{"formula": "rhombohedral CdCl2 (cadmium dichloride)", "sg": "R-3m", "case": "+1.5% strain along the [1-100] axis, no transverse cell relaxation", "xc": "PBE+D3(BJ)", "mean distance to the closest neighbouring atom [angstrom]": 2.656, "distance from cadmium to the closest atom in its first coordination shell [angstrom]": 2.656, "largest Cd–ligand distance in the first coordination shell [angstrom]": 2.673}
{"formula": "GeSiO4", "sg": "C2221", "case": "+3% biaxial strain in the (001) plane, other dimensions held", "xc": "GGA-PBEsol", "mean distance to the closest neighbouring atom [angstrom]": 1.648, "distance from germanium to the closest atom in its first coordination shell [angstrom]": 1.742, "largest Ge–ligand distance in the first coordination shell [angstrom]": 1.746}
{"formula": "orthorhombic In2GaAl2As5", "sg": "Imm2", "case": "constrained to the In2GaAl2Sb5 lattice", "xc": "GGA-PBEsol", "mean distance to the closest neighbouring atom [angstrom]": 2.680, "average As-site bond length (4 nearest neighbors) [angstrom]": 2.727}
{"formula": "MoTe2 (molybdenum(IV) telluride)", "case": "isolated sheet, under an in-plane biaxial strain of -1.2%", "xc": "GGA-PBE", "mean distance to the closest neighbouring atom [angstrom]": 2.722, "vertical distance between the top and bottom atoms [angstrom]": 3.645, "distance from tellurium to the closest atom in its first coordination shell [angstrom]": 2.722, "largest Te–ligand distance in the first coordination shell [angstrom]": 2.722}
{"formula": "CdZnO2", "sg": "P3m1", "case": "on the lattice of MgZnO2", "xc": "GGA-PBEsol", "mean distance to the closest neighbouring atom [angstrom]": 1.961, "average Cd-site bond length (4 nearest neighbors) [angstrom]": 2.064}
{"formula": "orthorhombic CaPbTi2O6", "sg": "Pmm2", "case": "constrained to the CaPbZr2O6 lattice", "xc": "GGA-PBEsol", "mean distance to the closest neighbouring atom [angstrom]": 2.005, "average Ti-site bond length (6 nearest neighbors) [angstrom]": 2.096}
{"formula": "tetragonal Mg2GaVP4", "sg": "I-4", "case": "biaxially strained by +2% in the (100) plane, cell otherwise fixed", "xc": "r2SCAN meta-GGA", "mean distance to the closest neighbouring atom [angstrom]": 2.374, "distance from magnesium to the closest atom in its first coordination shell [angstrom]": 2.597, "largest Mg–ligand distance in the first coordination shell [angstrom]": 2.607}
{"formula": "HfZrSi4", "sg": "Pmma", "case": "+1% biaxial strain in the (010) plane, other dimensions held", "xc": "GGA-PBE", "mean distance to the closest neighbouring atom [angstrom]": 2.592, "distance from silicon to the closest atom in its first coordination shell [angstrom]": 2.422, "largest Si–ligand distance in the first coordination shell [angstrom]": 3.003}
{"formula": "La4Zr3O12", "sg": "R-3", "case": "+1% biaxial strain in the (0001) plane, other dimensions held", "xc": "GGA-PBEsol", "mean distance to the closest neighbouring atom [angstrom]": 2.153, "distance from zirconium to the closest atom in its first coordination shell [angstrom]": 2.061, "largest Zr–ligand distance in the first coordination shell [angstrom]": 2.173}
{"formula": "monoclinic Pb6C5", "sg": "C2/m", "case": "constrained to the Sn6C5 lattice", "xc": "GGA-PBEsol", "mean distance to the closest neighbouring atom [angstrom]": 2.375, "average Pb-site bond length (5 nearest neighbors) [angstrom]": 2.393}
{"formula": "rhombohedral BiAlO3", "sg": "R3m", "case": "biaxially strained by +1.5% in the (0001) plane, cell otherwise fixed", "xc": "GGA-PBEsol", "mean distance to the closest neighbouring atom [angstrom]": 1.955, "distance from bismuth to the closest atom in its first coordination shell [angstrom]": 2.261, "largest Bi–ligand distance in the first coordination shell [angstrom]": 2.261}
{"formula": "monoclinic W7Mo", "sg": "C2/m", "case": "biaxially strained by +2.4% in the (001) plane, cell otherwise fixed", "xc": "r2SCAN meta-GGA", "mean distance to the closest neighbouring atom [angstrom]": 2.749, "distance from tungsten to the closest atom in its first coordination shell [angstrom]": 2.748, "largest W–ligand distance in the first coordination shell [angstrom]": 2.807}
{"formula": "PtO", "sg": "P42/mmc", "xc": "r2SCAN meta-GGA", "remark": "doubtful: two programs disagree under PBEsol", "mean distance to the closest neighbouring atom [angstrom]": 2.049, "c-axis length [angstrom]": 5.292, "lab value": "a = 3.04, c = 5.33 Å (B17 type)"}
{"formula": "orthorhombic Cs2ZnS2", "sg": "Ibam", "case": "constrained to the Cs2MnS2 lattice", "xc": "DFT-LDA", "mean distance to the closest neighbouring atom [angstrom]": 2.780, "average Zn-site bond length (4 nearest neighbors) [angstrom]": 2.356}
{"formula": "rhombohedral SiC3", "sg": "R3m", "case": "biaxially strained by +1.5% in the (0001) plane, cell otherwise fixed", "xc": "GGA-PBEsol", "mean distance to the closest neighbouring atom [angstrom]": 1.653, "distance from silicon to the closest atom in its first coordination shell [angstrom]": 1.806, "largest Si–ligand distance in the first coordination shell [angstrom]": 1.894}
{"formula": "HfTiO4", "sg": "I-4m2", "case": "-3% biaxial strain in the (100) plane, other dimensions held", "xc": "GGA-PBE", "mean distance to the closest neighbouring atom [angstrom]": 1.955, "distance from hafnium to the closest atom in its first coordination shell [angstrom]": 1.981, "largest Hf–ligand distance in the first coordination shell [angstrom]": 2.171}
{"formula": "KI (potassium iodide)", "case": "isolated sheet, constrained to the TlI lattice", "xc": "r2SCAN meta-GGA", "mean distance to the closest neighbouring atom [angstrom]": 3.512, "vertical distance between the top and bottom atoms [angstrom]": 3.662, "average K-site bond length (5 nearest neighbors) [angstrom]": 3.514}
{"formula": "Sc7InN8", "sg": "R-3m", "case": "+2.25% shear strain between [0001] and [1-100]", "xc": "GGA-PBE", "mean distance to the closest neighbouring atom [angstrom]": 2.242, "distance from indium to the closest atom in its first coordination shell [angstrom]": 2.276, "largest In–ligand distance in the first coordination shell [angstrom]": 2.349}
{"formula": "Mg4STe3", "sg": "P-4m2", "case": "+1.5% biaxial strain in the (001) plane, other dimensions held", "xc": "GGA-PBE", "mean distance to the closest neighbouring atom [angstrom]": 2.726, "distance from sulfur to the closest atom in its first coordination shell [angstrom]": 2.566, "largest S–ligand distance in the first coordination shell [angstrom]": 2.566}
{"formula": "Mo2HfTiO8", "sg": "Immm", "case": "on the lattice of Zr2HfTiO8", "xc": "GGA-PBEsol", "mean distance to the closest neighbouring atom [angstrom]": 2.036, "average Mo-site bond length (6 nearest neighbors) [angstrom]": 2.046}
{"formula": "RuMo3Si8", "sg": "Cmmm", "case": "on the lattice of RuCo3Si8", "xc": "GGA-PBEsol", "mean distance to the closest neighbouring atom [angstrom]": 2.314, "average Mo-site bond length (8 nearest neighbors) [angstrom]": 2.354}
{"formula": "rhombohedral Ni4GeSi3", "sg": "R3", "case": "shear strain of +2.4% between the [11-20] and [0001] directions", "xc": "GGA-PBEsol", "mean distance to the closest neighbouring atom [angstrom]": 2.355, "distance from silicon to the closest atom in its first coordination shell [angstrom]": 2.330, "largest Si–ligand distance in the first coordination shell [angstrom]": 2.868}
{"formula": "Ca2TiSnO6", "sg": "Fm-3m", "case": "on the lattice of Sr2TiSnO6", "xc": "GGA-PBEsol", "mean distance to the closest neighbouring atom [angstrom]": 2.123, "average Ca-site bond length (12 nearest neighbors) [angstrom]": 2.812}
{"formula": "orthorhombic AuIn4", "sg": "Ccce", "case": "shear strain of +4.5% between the [001] and [010] directions", "xc": "r2SCAN meta-GGA", "mean distance to the closest neighbouring atom [angstrom]": 2.859, "distance from gold to the closest atom in its first coordination shell [angstrom]": 2.858, "largest Au–ligand distance in the first coordination shell [angstrom]": 2.865}